First-principles data

Aluminum-site platinum (Pt_Al) in ordered Ga0.25Al0.75P (P-43m) (ordered alloy) was studied in DD-RSH-CAM, where its distance from the Pt atom to its nearest neighbour, P (charge +2) equals 2.31 Å, its displacement of the Pt atom from the lattice site (charge +2) equals 0.05 Å, its distance from the Pt atom to its nearest neighbour, P (charge +1) equals 2.32 Å, its displacement of the Pt atom from the lattice site (charge +1) equals 0.10 Å, its distance from the Pt atom to its nearest neighbour, P (charge 0) equals 2.32 Å and its displacement of the Pt atom from the lattice site (charge 0) equals 0.19 Å.